First-principles data

Compound & Symmetry & Case & Functional & Result \\
\hline
Ge1 Pt1 Zr1 & #216 & (110)-oriented surface, 10.8 Å film & SevenNet-0 (machine-learned potential) & γ$_{surf}$ 1.3 J m-2 \\
C2 Ta1 V1 & - & thin (11$\bar{2}$0)-oriented layer, about 9 Å thick ({110} on the underlying cubic axes), with Hf for the outermost V & DFT-PBE & work function 3.7 eV \\